Benchmark for RbGa3 (I-4m2)

Lattice constant c
- experiment: 15 Å (Ga3Rb type)
- calculated, PBE: 15.24 Å

Lattice constant a
- experiment: 6.315 Å (Ga3Rb type)
- calculated, PBE: 6.431 Å